Simulation summary

* Os2TbSi2 (space group I4/mmm): DFT (r2SCAN) (remark: 4f levels left out) theoretical band gap with SOC 0.00 eV
* Sc2Ni15Ir2 (space group R-3m): DFT (r2SCAN) plasma energy 3.20 eV, √⟨v_F²⟩ 2.22 ×10⁵ m/s, ρλ 13.8 ×10⁻¹⁶ Ω m², ω_p,min 2.99 eV, maximum plasma frequency 3.59 eV, ρ × λ (best axis) 11.0 ×10⁻¹⁶ Ω m²
* Y2Zn3Ge (space group Pmm2): DFT (r2SCAN) first-neighbor distance r(Zn–Zn) 2.41 angstrom, closest Zn–Ge contact distance 2.46 angstrom, closest Y–Ge contact distance 3.08 angstrom, closest Y–Zn contact distance 3.08 angstrom
* CuTi2O10P2 (space group P21/c): DFT (r2SCAN) per-atom electron population of the occupied Cu(3d) states 9.2, band center ε_3d − E_VBM of occupied Cu states -1.90 eV, per-atom electron population of the occupied Ti(3d) states 2.0, band center ε_3d − E_VBM of occupied Ti states -3.91 eV, per-atom electron population of the occupied P(3p) states 1.0, band center ε_3p − E_VBM of occupied P states -6.07 eV
* AlPd5Ge (space group P4/mmm): DFT (r2SCAN) orbital-resolved DOS at E_F for Pd 4d (eV⁻¹ per Pd atom) 0.16, orbital-resolved DOS at E_F for Al 3p (eV⁻¹ per Al atom) 0.18, orbital-resolved DOS at E_F for Ge 4s (eV⁻¹ per Ge atom) 0.039, orbital-resolved DOS at E_F for Ge 4p (eV⁻¹ per Ge atom) 0.37
* Cu5Bi2B4O14 (space group P-1): DFT (r2SCAN) saturation magnetic polarisation J_s 0.039 T
* Y4La2Ge3O2 (space group I4/mmm): DFT (r2SCAN) E_f -1.8 eV/atom
* Zn2Cu9Y3 (space group Immm): DFT (r2SCAN) width of the hyperbolic frequency range 0.00 eV, mean interband ε″ (800–2500 nm) 49
* SnGaSe2 (space group I4/mcm): r2SCAN+rVV10 density of states at the Fermi energy 0.30 per eV per atom
* HfIr2Si (space group Cmcm): DFT (r2SCAN) elastic constant C11 315 GPa, elastic constant C12 219 GPa, elastic constant C13 223 GPa, elastic constant C22 372 GPa, elastic constant C23 124 GPa, elastic constant C33 485 GPa
* FeGa2TeO8 (space group Cmmm): r2SCAN+U mean net atomic charge of Fe from Bader analysis 2.01 e, mean net atomic charge of Ga from Bader analysis 2.07 e, mean net atomic charge of Te from Bader analysis 3.49 e, mean net atomic charge of O from Bader analysis -1.20 e
* ScYLa2O (space group P4/mmm): r2SCAN+rVV10 principal component of the electric field gradient at the scandium site -7.55 ×10²¹ V/m², quadrupole asymmetry parameter for scandium 0.00, unsigned quadrupole coupling constant (QCC) of Sc 40.1 MHz, highest-frequency Sc NQR line 8.60 MHz, principal component of the electric field gradient at the oxygen site -2.33 ×10²¹ V/m², quadrupole asymmetry parameter for oxygen 0.00
* AlMn5W2B2 (space group P4/mbm): DFT (r2SCAN) per-atom electron population of the occupied B(2p) states 2.7, boron 2p band centre (filled states only, Fermi level at zero) -4.46 eV
* InPr3O (space group Pm-3m): DFT (r2SCAN) per-atom electron population of the occupied O(2p) states 4.8, oxygen 2p band centre (filled states only, Fermi level at zero) -5.59 eV
* Pd2Sr3 (space group R-3): DFT (r2SCAN) density of states at the Fermi energy 0.39 per eV per atom
* Cr4GeTe8 (space group F-43m): r2SCAN+rVV10 closest Cr–Te contact distance 2.68 angstrom, closest Ge–Te contact distance 2.68 angstrom
* CrBiS3 (space group P21/m): r2SCAN+rVV10 conduction-band mass along the layers 0.80 m_0, conduction-band density-of-states effective mass 1.2 m_0, effective density of states in the conduction band at 300 K 3.3e+19 cm^-3, spacing of the two lowest conduction bands in the spin channel of the CBM 0.08 eV, energy of the opposite-spin conduction band minimum above the CBM 0.60 eV, hole mass 1.0 m_0
* Sc3Cu7Zn2 (space group R-3m): DFT (r2SCAN) plasma energy 4.41 eV, √⟨v_F²⟩ 4.22 ×10⁵ m/s, ρλ 11.4 ×10⁻¹⁶ Ω m², ω_p,min 4.32 eV, maximum plasma frequency 4.45 eV, ρ × λ (best axis) 10.7 ×10⁻¹⁶ Ω m²
* Ca4Ta2O9 (space group P63/m): DFT (r2SCAN) hole eff. mass (ab plane) 3.8 m_0, effective hole mass along the crystallographic c axis 21 m_0
* Ti4WBi2 (space group I4/mcm): DFT (r2SCAN) plasma energy 1.30 eV, √⟨v_F²⟩ 2.01 ×10⁵ m/s, ρλ 64.1 ×10⁻¹⁶ Ω m², ω_p,min 1.12 eV, maximum plasma frequency 1.60 eV, ρ × λ (best axis) 45.0 ×10⁻¹⁶ Ω m²
* CaV4O4(PO4)4 (space group P-1): r2SCAN+U elastic constant C45 1.2 GPa, elastic constant C46 6.0 GPa, elastic constant C56 9.7 GPa
* Cr2InBaO8 (space group P-3): r2SCAN+U orbital-resolved DOS at E_F for Ba 5d (eV⁻¹ per Ba atom) 0.081, orbital-resolved DOS at E_F for In 5s (eV⁻¹ per In atom) 0.045, orbital-resolved DOS at E_F for In 5p (eV⁻¹ per In atom) 0.056, orbital-resolved DOS at E_F for Cr 3d (eV⁻¹ per Cr atom) 1.25, orbital-resolved DOS at E_F for O 2p (eV⁻¹ per O atom) 0.26
* Y5Se2S5 (space group C2/m): DFT (r2SCAN) (remark: metallic, and in good metals electrons carry most of the heat) K/G 2.07, longitudinal wave speed c_L 5.33 km s⁻¹, v_t 2.89 km s⁻¹, mean sound speed 3.22 km s⁻¹, Θ_D 333 K, minimal lattice thermal conductivity (k_min) 0.75 W m⁻¹ K⁻¹
* PtPdMo (space group Imm2): DFT (r2SCAN) DOS at the Fermi level (SOC included) 0.65 per eV per atom
* EuPdI4O12 (space group P1): DFT (r2SCAN) net magnetic moment μ 0.4 Bohr magnetons per atom
* Zn3Cu2Ca3 (space group Cmcm): DFT (r2SCAN) mean net atomic charge of Ca from Bader analysis 1.33 e, mean net atomic charge of Cu from Bader analysis -0.85 e, mean net atomic charge of Zn from Bader analysis -0.76 e
* Hg2NaF5 (space group Cmcm): DFT (r2SCAN) c-axis electron effective mass 0.49 m_0, effective mass of electrons along the crystallographic a axis 0.52 m_0, m_e*[010] 0.56 m_0
* Bi3AlSe6 (space group Cmc21): r2SCAN+rVV10 m_e* 0.32 m_0
* ZnIr2 (space group C2/m): DFT (r2SCAN) orbital-resolved DOS at E_F for Ir 5d (eV⁻¹ per Ir atom) 1.03, orbital-resolved DOS at E_F for Zn 3d (eV⁻¹ per Zn atom) 0.020
* SrAt3 (space group P21/m): r2SCAN+rVV10 first-neighbor distance r(At–At) 3.33 angstrom, closest Sr–At contact distance 3.40 angstrom
* Cu2Pd4Ca (space group I4/mmm): DFT (r2SCAN) average Bader volume per Ca atom 12.2 Å³, average Bader volume per Pd atom 18.4 Å³, average Bader volume per Cu atom 12.5 Å³
* InY2O4Br (space group Cmcm): r2SCAN shifted to the HSE06 gap direct absorption onset at α = 1 μm⁻¹ 4.88 eV, theoretical offset of the absorption onset above the band gap 0.16 eV, direct absorption onset at α = 10 μm⁻¹ 5.61 eV, direct-transition absorption coefficient α(589 nm) 0.00 per μm, ideal solar cell efficiency for a 0.5 μm thick absorber with direct absorption only 0.0 %